First-principles data

compound; symmetry; case; functional; result
AgBO2; C2/m, monoclinic; -; r²SCAN; lowest zone-center optical phonon frequency (negative if imaginary) 88.16 1/cm
Al2CO; I-42d, tetragonal; uniaxial [100] strain of +1%; GGA-PBEsol; "energy relative to the unstrained structure 0.279 meV per atom; uniaxial normal stress (compression negative) 0.856 GPa"
ordered Mg2Zn1.5Hg0.5La; Amm2, orthorhombic; -; PET-OMat-S (machine-learned potential); highest Gamma-point phonon wavenumber of the calculated cell 272.2 1/cm
Na2CaSnSTe3; Cm; +3% biaxial strain in the (100) plane, other dimensions held; B3LYP; calculated electronic band gap 2.05 eV